Computed values

formula	space group	system	functional	result
As₃In₄Te(001)	I-42m, tetragonal	terminated by half a plane of As over 2 In	r²SCAN+rVV10	outward displacement of the outermost As atoms relative to the slab centre -0.25 angstrom
CaCu2Al5	Immm	(100) surface, ending in CaCu2Al5 over CaCu2Al5	r2SCAN meta-GGA	outward displacement of the outermost Ca atoms relative to the slab centre -0.07 angstrom; outward displacement of the outermost Cu atoms relative to the slab centre -0.06 angstrom; outward displacement of the outermost Al atoms relative to the slab centre 0.01 angstrom
BaGe₂Ni₂(110)	Pnma, orthorhombic	terminated by Ge over Ba	r2SCAN meta-GGA	outward displacement of the outermost Ge atoms relative to the slab centre -0.13 angstrom
O₃Tm₂(201)	Ia-3, cubic	terminated by O (out of TmO₂) over Tm, TmO (out of TmO₂) and 2 O	r2SCAN meta-GGA	outward displacement of the outermost O atoms relative to the slab centre -0.05 angstrom
AgScCr₂O₈·2H₂O(001)	P-1, triclinic	terminated by half a plane of Ag over O	r2SCAN meta-GGA	outward displacement of the outermost Ag atoms relative to the slab centre 0.10 angstrom
Ti3TaN	Pm-3m	(111) surface, ending in half a plane of N over Ti3Ta	r2SCAN meta-GGA	outward displacement of the outermost N atoms relative to the slab centre -1.09 angstrom
Ru2P	Pnma	(001) surface, ending in Ru over P	r2SCAN meta-GGA	outward displacement of the outermost Ru atoms relative to the slab centre -0.15 angstrom
Pd₂RhTe₄(20-1)	C2/m, monoclinic	terminated by Te over Pd	r2SCAN meta-GGA	outward displacement of the outermost Te atoms relative to the slab centre -0.03 angstrom